amorphous InGaO_x (In/Ga = 1/2), In atom (bonded to 5 O; to 6 O without the defect; 3.90 Å from the defect) at interstitial H (charge -1; as H on metal; nearest metals Ga at 1.5 Å, Ga at 2.8 Å, Ga at 3.0 Å, Ga at 3.3 Å and In at 3.4 Å) / r2SCAN (remark: not checked against measurements; a learned potential made the glass; usually not the lowest form at this charge; without the cell's charged background, about 0.2 eV higher per unit of positive charge; with the core hole its sign may differ) / initial-state In 1s binding-energy shift (relative to its element's mean in the defect-free film) 0.08 eV / initial-state In 1s binding-energy shift (relative to the same atom without the defect) -0.29 eV
reaction Ir(EtCp)(cod)* → Ir(EtCp)* + cod* on Ir(211) precovered with 7.7 O per nm², 1.82 nm² cell, cod: 1,5-cyclooctadiene / RPBE//rev-vdW-DF2 / activation barrier from the adsorbed reactant 1.66 eV